VReS3Se in P3m1, lattice parameters set to WReS3Se values by vdW-DF2 => magnetic moment 0.23 μB per atom
vanadium oxymonochloride (VOCl) in C2/m by PBEsol => DOS near EF (about ±0.2 eV) 0.422 states/eV per atom, spin polarization near the Fermi level 100 %, largest local spin magnetic moment μ_spin 2.216 Bohr magnetons; vs measured: VOCl (orthorhombic, Pmmn): ordered moment 1.48 μB (for V, 4 K)
MnRhPtGa in F-43m, lattice parameters set to MnRhPtAl values by r²SCAN => DOS near EF (about ±0.2 eV) 0.286 states/eV per atom, mean Fermi velocity ⟨vF⟩ 6.851 10⁵ m/s, spin polarization near the Fermi level 37.82 %, largest local spin magnetic moment μ_spin 4.022 Bohr magnetons
Sr2MnO3 in Immm, +1% uniaxial strain along [010], other dimensions held by r²SCAN => average distance from each atom to its closest neighbor 2.145 Å, smallest first-neighbour distance of oxygen 1.956 Å, maximum distance from O to its first-shell neighbors 1.966 Å